First-principles data

amorphous InGaZnO4 of low density (5.24 g/cm³), O atom (bonded to 2 In and 1 Ga; 2.87 Å from the defect) at an O vacancy holding two H (charge 0; as two H on metals; the missing O was bonded to 2 In and 2 Zn; nearest metals Zn at 2.1 Å, In at 2.2 Å, Zn at 2.6 Å, In at 3.2 Å and Ga at 3.4 Å)
functional: r2SCAN meta-GGA
remark: such values missed their lab check; a learned potential made the glass; includes a lasting rearrangement of the glass
NQCC C_Q for ¹⁷O: 5.71 MHz
asymmetry η$_Q$ of the quadrupole coupling tensor: 0.04

amorphous SiO$_2$ with 4.1 OH/nm², reaction O-H* + acetone → O-(acetone·H)*, supercell area of 1.45 nm²
functional: optB88-vdW//r2SCAN+rVV10
remark: r2SCAN+rVV10 missed its lab check on barriers; one patch of a glass that a learned potential made; the slab has a lower form
activation energy from the adsorbed state: 1.49 eV
transition-state energy relative to the separated reactants: 0.20 eV

rutile TiO2 with 1 Al for Ti and 1 interstitial H in 16 formula units, lowest arrangement found, stress-free, space group P1, the ideal rutile cell's axes a ≤ b
functional: DFT (PBEsol)
remark: the same calculation in PBEsol on the r2SCAN+rVV10 structure missed its lab check; the rutile cell can't hold a distortion that may lower it
electronic dielectric constant along a: 6.71
ε$_∞$ along b: 6.80
optical dielectric constant along the c axis: 8.11

gas-phase reaction LaCl2(NEt2) → LaCl2 + NEt2
functional: a collision-limit estimate on ωB97M-V//PBE0-D3(BJ)
remark: not checked against measurements
common logarithm of an upper bound on the high-pressure-limit rate constant in s⁻¹ at 200 °C: -22.3
common logarithm of an upper bound on the high-pressure-limit rate constant in s⁻¹ at 300 °C: -15.1
common logarithm of an upper bound on the high-pressure-limit rate constant in s⁻¹ at 400 °C: -10.1

the reaction MoO(acac)* → Mo(acac)* + O* on Mo(321), acac: acetylacetonate
functional: rev-vdW-DF2
remark: this method missed its lab check; the barrier may be far too high, as the path may not begin at the reactant's lowest pose
reaction barrier measured from the adsorbed reactant: 1.22 eV

amorphous InGaZnO_x (In/Ga/Zn molar ratio 1/3/2), O atom (bonded to 2 In, 1 Ga and 1 Zn; 3.69 Å from the defect) at interstitial H (charge -1; as a hydroxyl; nearest metals Zn at 2.6 Å, Ga at 2.6 Å, Ga at 2.7 Å, In at 3.3 Å and In at 3.3 Å)
functional: LAK on r2SCAN geometries
remark: such values missed their lab check; a learned potential made the glass; metals trap two of the electrons, and in HSE06 such forms are almost never as stable as charge +1
NQCC C_Q for ¹⁷O: 3.17 MHz

the reaction Al(CH3)3I* → Al(CH3)3* + I* on Al-terminated Al3Ti(110)
functional: r2SCAN+rVV10//rev-vdW-DF2
remark: this method puts whole depositions too far uphill
surface reaction energy ΔE, each adsorbate in its own cell: -0.53 eV

Si$_2$H$_6$* → 2 SiH$_3$* on Si-precovered Rh(111) (9.9 Si/nm²), A = 1.01 nm²
functional: harmonic transition-state theory on r2SCAN+rVV10//rev-vdW-DF2
remark: the same calculation in rev-vdW-DF2 missed its lab check on clean surfaces' barriers; the slab's lower magnetic state isn't used
base-10 logarithm of the forward reaction rate constant in s⁻¹ at 200 °C: 7.3
base-10 logarithm of the forward reaction rate constant in s⁻¹ at 300 °C: 8.0
base-10 logarithm of the forward reaction rate constant in s⁻¹ at 400 °C: 8.5
300 °C reverse rate constant per site at unit coverages, log10(k/s⁻¹): -5.4
common logarithm of the reaction probability per molecule striking the surface from the gas at 300 °C: -3.8

an N dangling bond (backed by two Ga and one Al) near the interface of Si3N4 on the polar faces of Al0.25Ga0.75N, 0.9 Å into the Al0.25Ga0.75N from interface 2, the N face, (000-1), of Al0.25Ga0.75N against Si3N4, total charge 0, reaction: N• + H2 → N-H + H
functional: RPBE
remark: one path at one site in one model; the released atom ends up bonded, not free; not checked against measurements
E$_a$ (forward): 0.23 eV
energy of the transition state relative to the final state: 0.84 eV
E$_{FS}$ − E$_{IS}$: -0.61 eV

cubic Al (#225), Be replacing Al at the coherent twin interface with (111) twin plane
functional: r2SCAN (VASP)
relaxation volume far from the fault: -6.3 Å^3

amorphous SiO2 with one OH group to six Si (modelled as Si36O75H6), one CO2 molecule, at one cell's lowest site, centred 2.77 Å from the nearest atom of the undisturbed glass, closest contact O to H 2.69 Å
functional: r2SCAN+rVV10
remark: not checked against measurements; the glass is a bond-switching model
solution energy E$_{sol}$ (gas-phase reference, negative = bound): -0.48 eV
vibrational zero-point contribution to the solution energy E$_{sol}$: 0.03 eV

CH$_3$CH* + O* → CH$_3$C* + OH* on Ru(10-15)
functional: r2SCAN+rVV10//rev-vdW-DF2
remark: the same calculation in rev-vdW-DF2 missed its lab check
E$_{act}$ vs. separately adsorbed reactants: 1.49 eV

polar orthorhombic (Pca21) Hf$_{0.5}$Zr$_{0.5}$O$_2$ with Ce on 9.38% of the cation sites, fully relaxed at zero stress, one Zr$_{15}$Hf$_{14}$Ce$_3$O$_{64}$ special quasirandom structure, uniform switching path that exchanges the polar and spacer layers
functional: DFT-LDA
remark: not checked against measurements
total energy change on polarization reversal with the dopant configuration frozen: 0.1 meV per formula unit
half of the polarisation reversal 2P_s along the c-axis: 51.6 μC cm⁻²

(01-12) InF$_3$ surface, reaction InCl2* + F* → In vacancy + InFCl2(g) at a top In atom (originally bonded to 6 F), cell area 1.17 nm²
functional: r2SCAN+rVV10
remark: not checked against measurements; a state may be metastable
energy cost of releasing the etch product from the surface into the gas phase: 4.11 eV

slab model of the monoclinic HfO$_2$ (001) surface (P21/c, free-standing, 8 cation layers), uncapped, lattice free to relax in plane, pre-relaxation areas
functional: one-shot HSE06 on r2SCAN+rVV10 orbitals and geometries
remark: this method missed its lab check; the k-mesh can miss a band edge
average bulk-referenced IP of the two surfaces: 8.67 eV

HfZrO4 (Pc), F on O's site next to Mg on Hf's site, polar orthorhombic phase, Hf and Zr in alternate (001) planes, charge -1, on the O site with 2 Hf at 2.04 to 2.13 Å and 1 Zr at 2.17 Å, atom: Hf with 6 O at 2.02 to 2.23 Å and 1 F at 2.25 Å, 2.3 Å from the defect
functional: r2SCAN meta-GGA
Hf Bader charge q (ground state): 2.66 e
change in Hf Bader charge relative to the perfect crystal: 0.00 e